DFT results

Nb2Pd9Zn (P4/mmm), neutral Zn-on-Nb antisite, 24-atom cell, from the pure elements by PBEsol => defect formation enthalpy ΔH_f 0.4 eV
HgZn₅S₄Te₂ (R3, rhombohedral), v_S[0] (site 2 of 2), supercell size: 24 atoms by HSE06 => theoretical largest gap near E_F 1.676 eV, theoretical energy of the lowest unoccupied state relative to the highest occupied state 1.676 eV